First-principles data

## WMoIrCo (Pmmm)
RPA@r2SCAN results
E_form: -0.1 eV per atom

## Cu2CdSnSe2Te2 (Fmm2, no. 42)
DFT (LDA) results
E_form: -0.1 eV per atom

## CsKAgAs (Ama2)
r2SCAN+SOC results
E_form: -0.5 eV per atom

## K2Ag2SeTe (P-6m2)
r2SCAN+D3(BJ) results
remark: doubtful: it includes the strain energy of another functional's geometry
E_form: -0.8 eV per atom